DFT results

| formula | space group | method | position of the reflectivity dip [nm] | reflectivity at the bottom of the spectral dip [%] |
|---|---|---|---|---|
| intermetallic ErNiIn | P-62m, hexagonal | r2SCAN | 460 | 48 |